Simulation summary

formula; space group; system; method; remark; result
monoclinic HfO2; P21/c; interstitial O, net spin 0 μB at charge 0 and 1 μB at charge -1; HISS; "a lower electronic state was found; one charge is never the lowest (negative U); one vibration describes it poorly; the host also self-traps holes; from an extrapolated curve; such barriers missed their lab check, and real ones can be far lower"; Marcus capture barrier (hole capture at charge -1) 0.01 eV
gaseous MoF4Cl; -; name: chlorotetrafluoromolybdenum; ωB97X-D3(BJ); -; "shortest Mo-F distance (center to ligand) 1.798 Å; longest Mo-F distance (center to ligand) 1.868 Å; Mo-Cl distance 2.207 Å; smallest Cl-Mo-F angle 91 degrees; largest Cl-Mo-F angle 114 degrees; smallest F-Mo-F angle 89 degrees"
clean Mo(110) surface; -; "MoO2Cl2 adsorbed on a full inhibitor layer of 2,2,6,6-tetramethyl-3,5-heptanedione (enol) (bound by Hthd → C11H19O2* + ½ H2; 1.3 per nm²), less one molecule per cell,, surface cell area 1.54 nm²"; r2SCAN+rVV10; -; "shortest distance from the molecule's O to the surface's Mo 2.02 Å; shortest distance from the molecule's Mo to the surface's Mo 2.54 Å; height of the precursor's Mo above the undisturbed layer's top heavy atom -2.4 Å; net Bader charge of the adsorbed molecule -2.29 e"
silver; Fm-3m, No. 225; P on Ag's site at the top of the slip by 1/6[11-2] on (111); r2SCAN meta-GGA; -; "Bader charge of P (on the site nearest the fault plane) -0.49 e; distance from P to its nearest atom (on the site nearest the fault plane) 2.806 Å; Bader charge of P (far from the fault) -0.49 e; distance from P to its nearest atom (far from the fault) 2.892 Å; relaxation volume (far from the fault) -1.2 Å³"
gaseous Sb(SH); -; name: (sulfanyl)antimony; r2SCAN-D4//ωB97X-D3(BJ); the singlet is spin-contaminated, so the true gap is probably about twice this; electronic energy of the singlet relative to the triplet 0.21 eV
gas-phase dissociative electron attachment e⁻ + SnH2(vinyl) → SnH(vinyl)⁻ + H; -; -; ωB97M-V//ωB97X-D3(BJ); not checked against measurements; thermochemical threshold energy at 0 K 0.87 eV
gallium arsenide; P63mc, No. 186; I2 stacking fault on (0001), repeat distance 53 Å; HSE06 on r2SCAN geometries; "a shift away from the gap comes only from the repetition; may be wrong, to judge by measurements"; "calculated band gap narrowing 0.002 eV; valence band edge relative to the perfect crystal's -0.009 eV; conduction band edge relative to the perfect crystal's -0.011 eV"
the reaction CpH* → (Cp)* + H* on Al/Rh-terminated RhAl(110); -; -; rev-vdW-DF2; this method missed its lab check; "activation barrier from the adsorbed reactant 0.92 eV; energy of the transition state relative to the gas-phase reactant -0.75 eV"
HfF4(100) with one added HfF4 unit; -; reaction Hf* + 4 F* → HfF4(g) at the added Hf atom (originally bonded to 6 F), 1.52 nm² cell; RPBE//r2SCAN+rVV10; not checked against measurements; desorption energy of the etch product -0.12 eV
reaction Ru(EtCp)2* → Ru(cyclo[C(CHCH3)CHCHCHCH])(EtCp)* + H* on Ru(0001) precovered with 7.5 O per nm²; -; supercell area of 1.59 nm²; harmonic transition-state theory on rev-vdW-DF2; "this method missed its lab check on clean surfaces' barriers; the barrier may be too high, as the path starts above the reactants' lowest state; any barrier to entering the layer is left out; may be too fast, as any rise to the separated fragments isn't counted"; log10 of the reaction probability per collision from the gas (300 °C, if the layer doesn't block it) -0.7
β-Si3N4(0001) with 6.0 OH and 6.0 NH per nm², carrying the product of O-H* + MoO2(acac)2 → O-MoO2(acac)* + Hacac; -; H2 adsorbed, 1.50 nm² cell; rev-vdW-DF2//r2SCAN+rVV10; "not checked against measurements; the slab has a lower form"; molecular adsorption energy (negative if bound) -0.04 eV
the aqueous reaction Si(CH3)2(NH2)(NHSiH3) + H2O → Si(OH)(CH3)2(NH2) + SiH3(NH2); -; undissociated molecules at 1 mol/L in pure water, no explicit solvent; PBE0-D3(BJ)/SMD//B3LYP-D4; checked against only a few measurements; Gibbs energy of reaction at 25 °C -37.7 kJ/mol